- Ag4 Mg5 Pd1 (#123): rev-vdW-DF2 (remark: doubtful: it includes the strain energy of another functional's geometry) enthalpy of formation -0.31 eV/atom